DFT results

r2SCAN predicts that MnSc$_2$ [No. 139] has a net magnetic moment μ of 0.73 μB/atom. r2SCAN predicts that Cu$_3$Ge$_4$RuSr$_2$ [No. 115] has a net magnetic moment μ of 0.00 μB/atom. r2SCAN predicts that AuGaZr$_2$ [No. 123] has a net magnetic moment μ of 0.11 μB/atom. r2SCAN predicts that Mn3ZnCN [P-3m1] has a net magnetic moment μ of 0.00 μB/atom. r2SCAN+U gives C$_4$Co$_3$O$_{12}$Pb [No. 155] a net magnetic moment μ of 0.15 μB/atom. r2SCAN predicts that FeSn$_3$ [No. 64] has a net magnetic moment μ of 0.56 μB/atom. r2SCAN gives Ir$_5$NpP$_2$ [No. 71] a net magnetic moment μ of 0.00 μB/atom. r2SCAN+U gives CaCo$_2$F$_8$Zn [No. 65] a net magnetic moment μ of 0.00 μB/atom. r2SCAN gives CrPd6Te [P4/mmm] a net magnetic moment μ of 0.00 μB/atom. r2SCAN gives Cr$_4$MoPt [No. 216] a net magnetic moment μ of 0.00 μB/atom. r2SCAN gives B$_6$Co$_{21}$Ge$_2$ [No. 225] a net magnetic moment μ of 0.85 μB/atom. When it is measured, the saturation moment per atom is 0.406 μB (tau (Cr23C6 type), per Co atom, extrapolated to 0 K and infinite field). r2SCAN predicts that YFeIrSi2 [I-4m2] has a net magnetic moment μ of 0.00 μB/atom.